First-principles data

alluaudite-type NaCu4As3O12
functional: r2SCAN+U
magnetic moment per atom: 0.00 μ_B/atom

TiBi2Tl3Te6 (C2/m)
functional: r2SCAN+rVV10
average net Bader charge per Tl atom: 0.46 e
average net Bader charge per Bi atom: 0.81 e
average net Bader charge per Ti atom: 1.45 e
average net Bader charge per Te atom: -0.74 e

Eu2Sr2SbAsO (I4mm)
functional: r2SCAN+rVV10
magnitude of the Sb quadrupole coupling constant: 46.0 MHz
highest NQR transition frequency for Sb: 13.8 MHz
V_zz at the As nucleus: -2.79 ×10²¹ V/m²
η_Q(As): 0.00
magnitude of the As quadrupole coupling constant: 21.0 MHz
highest NQR transition frequency for As: 10.5 MHz

Sr2IrCuIn4 (Amm2)
functional: r2SCAN
reflectivity for light of wavelength 450 nm: 50 %
reflectivity for light of wavelength 550 nm: 48 %
reflectivity for light of wavelength 633 nm: 52 %
reflectivity for light of wavelength 650 nm: 54 %